Computed values

Formula	Symmetry	System	Method	Electron-phonon coupling constant λ	Electrons' mean free path at 300 K [nm]
Ti₅Ge	Cmmm	-	r2SCAN	0.404	2.901
fluorite-type CoSi₂	-	+3% biaxial strain parallel to (110)	PBEsol	0.501	8.163
MoCu4Al	Cmmm	-	r2SCAN	0.519	5.898
Ti₂Zr₂N₃	C2/m	-	r2SCAN	0.351	6.676